surface decomposition of CH3CC* to CH2CC* + H* on the Al termination of Ni2Al3(10-11) by harmonic transition-state theory on r2SCAN+rVV10//rev-vdW-DF2 (remark: the same calculation in rev-vdW-DF2 missed its lab check on barriers) → log₁₀ of the forward rate constant kf (s⁻¹) at 200 °C 1.0, log₁₀ of the forward rate constant kf (s⁻¹) at 300 °C 3.1, log₁₀ of the forward rate constant kf (s⁻¹) at 400 °C 4.5, base-10 logarithm of the per-site reverse rate constant in s⁻¹ at 300 °C and unit coverages 1.6
bixbyite In2O3 (Ia-3), N on O's site next to a vacancy of O, net spin 0 μB at charge +3 and 1 μB at charge +2, in a metastable form at charge +2 by HISS (remark: one charge is never the lowest (negative U); the pair isn't bound at some charges; this method missed its lab check) → (+3/+2) thermodynamic transition level above the valence band edge 3.09 eV, (+3/+2) thermodynamic transition level below the conduction band edge 0.45 eV
adsorbate-free 4H-SiC(11-20) surface, C atom (bonded to H, N and C, and to C of the surface; one of 2 alike) of intact adsorbed pyridine, adsorbate coverage of 0.93 per nm² by HSE06 ΔSCF on r2SCAN+rVV10 geometries (remark: not checked against measurements) → core-level C 1s binding-energy shift relative to C bonded to H, N and C in gaseous pyridine -0.33 eV
bare m-ZrO2(-111) surface, ordered monolayer of the sulfonic acid C6H6O3S (R-SO3H → RSO3* + H*, R = phenyl, H* on a surface anion) by BEEF-vdW on rev-vdW-DF2 geometries (remark: not checked against measurements; a small difference, which magnifies errors) → ΔE per added molecule (2.25 → 4.51 molecules/nm², ΔE < 0 favorable) -1.0 eV
amorphous indium zinc oxide with an atomic In:Zn ratio of 1:1, O atom (bonded to 2 In and 2 Zn; 3.03 Å from the defect) at interstitial H (charge -1; as H on metal; nearest metals In at 1.9 Å, Zn at 2.0 Å, In at 2.2 Å, In at 3.0 Å and In at 3.4 Å) by r2SCAN (remark: not checked against measurements; a learned potential made the glass; usually not the lowest form at this charge; includes a lasting rearrangement of the glass; without the cell's charged background, about 0.2 eV higher per unit of positive charge; with the core hole its sign may differ) → initial-state O 1s core-level shift (CLS) from the mean O binding energy in the defect-free film -0.17 eV, O 1s binding energy shift in the initial-state approximation, relative to the same atom without the defect -0.04 eV
fivefold site on the (01-12) surface of CrF3, reaction Cr(acac)* + F* + Hacac(g) → Cr(acac)2* + HF(g) at a top Cr atom (originally bonded to 5 F), surface unit cell of 1.27 nm² by r2SCAN+rVV10 (remark: not checked against measurements; a state may be metastable; crowded by its periodic images) → reaction energy of the ligand's uptake -0.52 eV
amorphous In-Ga-Zn oxide (In:Ga:Zn = 1:3:2), 12 non-hydroxyl O atoms (those within 4 Å of the defect) at interstitial H (charge +1; as a hydroxyl; nearest metals Ga at 2.3 Å, Zn at 2.4 Å, Zn at 2.5 Å, Zn at 2.7 Å and Ga at 2.9 Å) by r2SCAN (remark: not checked against measurements; a learned potential made the glass; includes a lasting rearrangement of the glass; without the cell's charged background, about 0.2 eV higher per unit of positive charge) → initial-state contribution to the mean oxygen 1s binding-energy shift from the same atoms in the absence of the defect 0.11 eV
clean Ir(111), band of the Ir-Si stretch of Si bonded to three C and Ir (mixed with the skeletal bend at Si bonded to three C and Ir; one mode per cell) at the reacting site after the step SiHMe3 → SiMe3* + H*, 1.0 nm² supercell by rev-vdW-DF2 (remark: the product may have lower forms) → average length of the bonds undergoing the stretching vibration 2.441 Å
monoclinic HfO2, sulfur–titanium complex (S_{O}–Ti_{Hf}), charge +1, spin 1/2, on the O site with 3 Hf at a mean 2.08 Å, about C1 symmetry, nucleus: Hf with 6 O at 2.07 to 2.19 Å and 1 S at 2.49 Å, 2.49 Å from the atom with the most spin by HSE06 (remark: this charge is never the stable one; the isotropic part lacks core polarization) → Hf-177 isotropic HFCC -11.8 MHz, dipolar ¹⁷⁷Hf hyperfine coupling constant T (A∥ = a_iso + 2T) -0.70 MHz
precursor complex in the gas-phase ligand metathesis of TaH2F3 with BH3 giving TaH3F2 and BH2F, spin-zero state by PBE0-D3(BJ)//ωB97X-D3(BJ) (remark: not checked against measurements) → enthalpy change from the free reactants at 298 K -197.4 kJ/mol
amorphous gallium zinc oxide with an atomic Ga:Zn ratio of 5:1, Ga atom (with a share of the trapped electrons; neighbours O at 1.87, 1.89 and 1.94 Å; nearest metal Ga at 2.40 Å; 1.61 Å from the defect) at an O vacancy (charge 0; the missing O was bonded to 2 Ga and 1 Zn; nearest metals Ga at 1.6 Å, Ga at 1.7 Å, Zn at 2.6 Å, Ga at 3.0 Å and Ga at 3.3 Å) by HSE06 on r2SCAN geometries (remark: such values missed their lab check; a learned potential made the glass) → ⁷¹Ga NMR quadrupolar coupling parameter C_Q -20.7 MHz, ηQ 0.73
6-fold site of α-AlF3(01-12), ligand transfer F* + Si(CH3)3(NMe2) → NMe2* + SiF(CH3)3, which hands NMe2 to a top Al atom (originally bonded to 6 F), surface unit cell of 1.92 nm² by r2SCAN+rVV10 → bond distance of the new N–Al bond in the final state 1.83 Å
polar o-phase (Pca21) Hf0.5Zr0.5O2 (101) film with 8 layers of metal ions and vacuum on both sides, polar axis [001], Hf planes alternating with Zr planes, NH-for-O substitution at a coverage of 1 per 37 Å² on each surface by r2SCAN+rVV10 (remark: not checked against measurements; includes the effect of the field from its faces' net charge; the bare film is only metastable; it may have no barrier to the lower form; only metastable) → energy of reaction of the bare film with NH3 to release H2O, per O replaced by NH (exothermic if negative) 0.977 eV
bare RuO2(110), ordered monolayer of the amine C8H19N (R-NH2 → RNH2*, R = octyl), 5.1 molecules per nm², 2 per cell by rev-vdW-DF2 (remark: not checked against measurements; r2SCAN+rVV10's magnetism here may be an artefact; without spin, though the layer may be magnetic) → SAM formation energy per molecule vs the unfunctionalized surface and gas-phase precursor (negative if exothermic) -1.96 eV, monolayer formation energy per unit area from the uncoated surface and the gas (negative if favourable) -10.0 eV/nm²
gaseous Co(SiCl3)(CO)3 by ωB97M-V//ωB97X-D3(BJ) → ground-state multiplicity 1
Hf at the Σ5 symmetric tilt grain boundary on the (210) plane with [001] tilt axis in fcc Rh, substituted for Rh where the boundary is most open, one solute atom per 0.81 nm² of grain boundary by r2SCAN (remark: this method missed its lab check) → E_seg vs. substitutional solute in bulk Rh (E_seg < 0: segregation favored) -0.45 eV
α-cristobalite SiO2(101) slab bearing 4.9 single silanols (≡Si-OH) per square nanometer of surface, gain peak (mostly the O-H stretch of OH bonded to Hf) in the infrared difference spectrum (after less before, reacting groups only, field normal to the surface, 20 cm-1 line width) of the step Hf-O-H* + SiMe3(NMe2) → Hf-O-SiMe3* + HNMe2 (earlier: HfCl4 binds at O-H and loses Cl as HCl, then H2O replaces the grafted group's Cl with OH, releasing HCl (three times)), 1.6 nm² supercell by r2SCAN+rVV10 (remark: such values missed their lab check in r2SCAN+rVV10; the product may have lower forms) → wave number (harmonic) 3858 cm^-1
gas-phase ligand exchange between Mo(N(CH3)2)4 and Si2H6 yielding Mo(N(CH3)2)3(SiH3) and SiH3N(CH3)2 by r2SCAN-D4//ωB97X-D3(BJ) (remark: not checked against measurements) → enthalpy barrier at 298 K with respect to the free reactants on the singlet potential energy surface 58.3 kJ/mol
initially bare GaAs(110), after adsorbing 11.8 F per nm², reaction F(g) → F(surface), 1.35 nm² cell by RPBE//r2SCAN+rVV10 (remark: r2SCAN+rVV10 missed its lab check on metals; a rebuilt layer, which a real surface needn't reach) → mean ΔE_rxn from zero up to this coverage -4.02 eV
diffusion of the Co self-interstitial along the coincidence interface of Si-terminated CoSi2(111) with N-terminated WC-type TaN(0001), near-coincidence 7:12 cell, rotated through 10.9°, TaN layer under -2.2% and -2.2% in-plane strain by r2SCAN (remark: this method missed its lab check; an idealized interface; not relaxed in its magnetic state; a lower structure may exist; the clean interface may be only metastable) → energy barrier to migration along [-101] 1.66 eV, energy barrier to migration along [1-21] 1.66 eV, lowest-direction migration energy relative to bulk -1.04 eV, migration barrier in the easiest direction minus the bulk's, plus the segregation energy -1.09 eV
B-O bond cleavage in B(OH)2-OSi(OH)3 (a borosilicate glass cluster model) by F⁻ in aqueous solution, 1 further explicit water, [etchant] = 1 M, associative path, not the lowest found by LC-ωPBE-D3(BJ)/SMD//B3LYP-D4 (remark: this method missed its lab check; with so few waters the barrier may be far off) → overall free-energy barrier ΔG‡ (25 °C, largest climb from the reactants or any earlier minimum) 88.1 kJ/mol
amorphous In-Ga oxide (In:Ga = 3:1), O atom (neighbours Ga at 1.92 Å (which has 4 O), Ga at 2.00 Å (5 O), In at 2.32 Å (6 O), In at 2.34 Å (6 O); 2.5 Å from the defect) at an O vacancy (charge +2; the missing O was bonded to 3 In and 1 Ga; nearest metals In at 2.0 Å, In at 2.0 Å, Ga at 2.2 Å, In at 2.6 Å and Ga at 3.7 Å), 1 eV broadening, energy scale calibrated to ZnO's measured peak by r2SCAN with a full core hole (remark: such values missed their lab check; a learned potential made the glass) → O K-edge onset energy (σ = 0.25 Mb) 532.10 eV, center of gravity of the O K-edge absorption from 528 to 548 eV 538.34 eV, energy of the 1st of 2 peaks in the oxygen K-edge X-ray absorption spectrum 533.9 eV, absorption peak position E_peak at the O K edge (peak 2 of 2) 538.7 eV
oxidative attack by aqueous H2SO5 on the Ge–H bond of the Ge model cluster Ge(GeH3)3-H, microsolvated by 3 additional waters, 1 M etchant with its components preassociated, oxidation in a single step by ωB97M-V/C-PCM//B3LYP-D4 (remark: this method missed its lab check; probably too high, as this functional overestimates saddles with a long O-O bond) → Gibbs energy of activation Δ‡G at 25 °C referenced to the separated reactants (Ge–O and H–O bond making, Ge–H and O–O bond breaking) 148.4 kJ/mol
gaseous Nb(tBu)F4, name: (tert-butyl)tetrafluoroniobium by ωB97M-V without VV10//ωB97X-D3(BJ) → molecular dipole moment 2.94 D